Simulation summary

Q: What does MACE-MPA-0 (machine-learned potential) give for FeAg in P4/mmm (remark: doubtful: the cell and its end members may not have kept one structure)?
A: The mixing energy relative to Ag and Fe in the Fm-3m structure is 364.5 meV/atom.